| Compound | System | Theory | Remark | Result |
|---|---|---|---|---|
| [Ru(C₁₀H₁₂N₂O₈)(H₂O)]²⁻ in aqueous solution | octahedral, singlet, ligand bound by 2 amine N and 3 carboxyl O; ligand, in any protonation state: ethylenediaminetetraacetate | ωB97M-V/SMD//B3LYP-D4 with no outer waters | - | HOMO energy -7.169 eV; E_LUMO (possibly a diffuse state) 0.933 eV; implicit-solvent free energy of solvation -762.0 kJ/mol; μ about the COM 14.88 D |
| organosilicate glass (SiCOH) with 25% of its bridges as Si-CH₂-Si (Si₃₂C₁₆O₄₈H₃₂ model) | reaction Si-C + HBr → Si-Br + H-C of one molecule with one Si-C bond, one bond selected for low ETS, r = 1.87 Å, θ(Si–C–X) = 109°/110°/111°, nearest neighbors of attacked Si: 2 O and 2 C, of leaving C: 2 H and 2 Si | rev-vdW-DF2 on r²SCAN+rVV10 geometries | the same calculation in r2SCAN+rVV10 missed its lab check on reaction energies; the glass is a bond-switching model | energy change on reaction, starting from the free gas and the gas-free glass (negative when favoured) 0.11 eV |